compound, system, method, remark, result
amorphous In-Ga-Zn oxide (In:Ga:Zn = 4:2:3), "O atom (neighbours In at 2.12 Å (which has 6 O), In at 2.14 Å (6 O), In at 2.18 Å (6 O); 2.84 Å from the defect) at an O vacancy (charge +1; the missing O was bonded to 2 In and 1 Ga; nearest metals Ga at 1.7 Å, In at 2.0 Å, In at 2.1 Å, In at 3.1 Å and Ga at 3.2 Å)", LAK on r2SCAN geometries, not checked against measurements; a learned potential made the glass; this form is never the stable one in HSE06, contact hyperfine parameter for O-17 -45.5 MHz; ¹⁷O HFC tensor principal value of least magnitude -37.1 MHz; principal value of A(¹⁷O) with the second-largest magnitude -37.2 MHz; oxygen-17 principal hyperfine parameter A of largest magnitude -62.3 MHz
charge-compensated Al/Y co-doped polar orthorhombic Hf0.5Zr0.5O2 (Pca2_1) with Al on 3.12% and Y on 3.12% of cation sites and vacancies on 1.56% of O sites, "stress-free, one Hf15Zr15AlYO63 SQS, monodomain, 1 = long axis, 3 = polarization direction with fluorite as the nonpolar reference", HSE06, not checked against measurements, elastic stiffness constant C11 317 GPa; elastic stiffness constant C22 395 GPa; elastic stiffness constant C33 396 GPa; elastic stiffness constant C23 129 GPa; elastic stiffness constant C13 91 GPa; elastic stiffness constant C12 124 GPa
5-layer stack of WSe2 in AbA BaB CbC BaB AbA stacking, "stacking listed bottom to top, anions in uppercase", LDA, not checked against measurements, E_VBM − E_vac (top side) -5.089 eV; CBM energy referenced to the top-surface vacuum level -4.122 eV
unsupported (111) nanosheet comprising 5 cationic layers of orthorhombic Pbcn-ZrO2, "indices for (a, b, c) = (5.0, 5.6, 5.2) Å, 1 HF(ads) per 48 Å² on each side", r2SCAN+rVV10, not checked against measurements; the Pbcn crystal isn't quite a minimum; it may have no barrier to the lower form; only metastable, mean F–cation distance for F atoms bonded to 1 cation at the surface 1.96 angstrom; average Bader charge q(F) at surface sites with 1 nearest-neighbour cation -0.73 e; ⟨d_M–O⟩ for surface μ_2-O 1.99 angstrom; average q_Bader of surface O bound to 2 cations -1.26 e; ⟨d_M–O⟩ for surface μ_3-O 2.13 angstrom; average q_Bader of surface O bound to 3 cations -1.35 e